{"formula": "orthorhombic Ni₆GeSb", "sg": "Pmm2", "xc": "r2SCAN", "Im ε_inter at ħω = 0.5 eV": 52, "Im ε_inter at ħω = 0.75 eV": 36, "Im ε_inter at ħω = 1 eV": 29, "Im ε_inter at ħω = 1.25 eV": 26, "Im ε_inter at ħω = 1.5 eV": 21, "Im ε_inter at ħω = 2 eV": 14}
{"formula": "MgPd3In2", "sg": "P-3m1", "xc": "r2SCAN", "Im ε_inter at ħω = 0.5 eV": 42, "Im ε_inter at ħω = 0.75 eV": 10, "Im ε_inter at ħω = 1 eV": 4.2, "Im ε_inter at ħω = 1.25 eV": 2.2, "Im ε_inter at ħω = 1.5 eV": 1.4, "Im ε_inter at ħω = 2 eV": 2.4}
{"formula": "monoclinic Ta₂WMo₈", "sg": "C2/m", "xc": "r2SCAN", "Im ε_inter at ħω = 3 eV": 23, "Im ε_inter at ħω = 5 eV": 21}
{"formula": "tetragonal VZn₃", "sg": "P4/mmm", "xc": "r2SCAN", "Im ε_inter at ħω = 0.5 eV": 60, "Im ε_inter at ħω = 0.75 eV": 27, "Im ε_inter at ħω = 1 eV": 24, "Im ε_inter at ħω = 1.25 eV": 24, "Im ε_inter at ħω = 1.5 eV": 20, "Im ε_inter at ħω = 2 eV": 22}
{"formula": "orthorhombic Ag₅InGa₂", "sg": "Immm", "xc": "r2SCAN", "Im ε_inter at ħω = 3 eV": 6.8, "Im ε_inter at ħω = 5 eV": 3.5}
{"formula": "V2AlN", "sg": "P63/mmc", "xc": "r2SCAN", "Im ε_inter at ħω = 3 eV": 17, "Im ε_inter at ħω = 5 eV": 11}
{"formula": "tetragonal BaMgPt₂Zn", "sg": "I4̄m2", "xc": "r2SCAN", "Im ε_inter at ħω = 3 eV": 11, "Im ε_inter at ħω = 5 eV": 4.2}
{"formula": "tetragonal La₂Pt₄Sn₃Sb", "sg": "P4̄m2", "xc": "r2SCAN", "Im ε_inter at ħω = 3 eV": 10, "Im ε_inter at ħω = 5 eV": 7.6}
{"formula": "NbMnNiPt", "sg": "Pmmm", "xc": "r2SCAN", "Im ε_inter at ħω = 3 eV": 26, "Im ε_inter at ħω = 5 eV": 8.2}
{"formula": "monoclinic Ti₂Zn₂Al₇", "sg": "C2/m", "xc": "r2SCAN", "Im ε_inter at ħω = 0.5 eV": 47, "Im ε_inter at ħω = 0.75 eV": 45, "Im ε_inter at ħω = 1 eV": 37, "Im ε_inter at ħω = 1.25 eV": 33, "Im ε_inter at ħω = 1.5 eV": 37, "Im ε_inter at ħω = 2 eV": 25}
{"formula": "La2Rh3Ir2B4", "sg": "Fmmm", "xc": "r2SCAN", "Im ε_inter at ħω = 3 eV": 13, "Im ε_inter at ħω = 5 eV": 9.8}
{"formula": "tetragonal TiRh₄Zn₂Sn", "sg": "P4/mmm", "xc": "r2SCAN", "Im ε_inter at ħω = 3 eV": 22, "Im ε_inter at ħω = 5 eV": 8.5}
{"formula": "tetragonal ScTiRh₂", "sg": "P4/mmm", "xc": "r2SCAN", "Im ε_inter at ħω = 0.5 eV": 39, "Im ε_inter at ħω = 0.75 eV": 33, "Im ε_inter at ħω = 1 eV": 30, "Im ε_inter at ħω = 1.25 eV": 29, "Im ε_inter at ħω = 1.5 eV": 21, "Im ε_inter at ħω = 2 eV": 14}
{"formula": "orthorhombic La₂Cu₃Ga", "sg": "Fmmm", "xc": "r2SCAN", "Im ε_inter at ħω = 3 eV": 8.2, "Im ε_inter at ħω = 5 eV": 6.8}
{"formula": "tetragonal HfTa₂Fe₃", "sg": "P4/mmm", "xc": "r2SCAN", "Im ε_inter at ħω = 3 eV": 22, "Im ε_inter at ħω = 5 eV": 13}
{"formula": "trigonal GdAl₂Si₂", "sg": "P3̄m1", "xc": "r2SCAN", "Im ε_inter at ħω = 3 eV": 17, "Im ε_inter at ħω = 5 eV": 12}
{"formula": "cubic pyrochlore Cd₂Re₂O₇", "xc": "r2SCAN", "Im ε_inter at ħω = 0.5 eV": 22, "Im ε_inter at ħω = 0.75 eV": 27, "Im ε_inter at ħω = 1 eV": 19, "Im ε_inter at ħω = 1.25 eV": 12, "Im ε_inter at ħω = 1.5 eV": 8.7, "Im ε_inter at ħω = 2 eV": 2.4}
{"formula": "cubic VFeIrZn", "sg": "F4̄3m", "xc": "r2SCAN", "Im ε_inter at ħω = 3 eV": 17, "Im ε_inter at ħω = 5 eV": 9.8}
{"formula": "orthorhombic MoRh₅Pt₆", "sg": "Immm", "xc": "r2SCAN", "Im ε_inter at ħω = 0.5 eV": 237, "Im ε_inter at ħω = 0.75 eV": 124, "Im ε_inter at ħω = 1 eV": 89, "Im ε_inter at ħω = 1.25 eV": 68, "Im ε_inter at ħω = 1.5 eV": 52, "Im ε_inter at ħω = 2 eV": 33}
{"formula": "tetragonal Sc₂FeSnC", "sg": "P4/mmm", "xc": "r2SCAN", "Im ε_inter at ħω = 0.5 eV": 46, "Im ε_inter at ħω = 0.75 eV": 35, "Im ε_inter at ħω = 1 eV": 22, "Im ε_inter at ħω = 1.25 eV": 21, "Im ε_inter at ħω = 1.5 eV": 19, "Im ε_inter at ħω = 2 eV": 14}
{"formula": "orthorhombic Sr₃Au₉Sn₂", "sg": "Immm", "xc": "r2SCAN", "Im ε_inter at ħω = 0.5 eV": 59, "Im ε_inter at ħω = 0.75 eV": 53, "Im ε_inter at ħω = 1 eV": 57, "Im ε_inter at ħω = 1.25 eV": 40, "Im ε_inter at ħω = 1.5 eV": 28, "Im ε_inter at ħω = 2 eV": 16}
{"formula": "orthorhombic CaLaZnSi₃", "sg": "Fmmm", "xc": "r2SCAN", "Im ε_inter at ħω = 3 eV": 14, "Im ε_inter at ħω = 5 eV": 7.8}
{"formula": "tetragonal Sc₂CoPt", "sg": "P4/mmm", "xc": "r2SCAN", "Im ε_inter at ħω = 3 eV": 13, "Im ε_inter at ħω = 5 eV": 9.1}
{"formula": "tetragonal Mg₂FeRh₄Sn", "sg": "P4/mmm", "xc": "r2SCAN", "Im ε_inter at ħω = 0.5 eV": 27, "Im ε_inter at ħω = 0.75 eV": 27, "Im ε_inter at ħω = 1 eV": 30, "Im ε_inter at ħω = 1.25 eV": 27, "Im ε_inter at ħω = 1.5 eV": 23, "Im ε_inter at ħω = 2 eV": 23}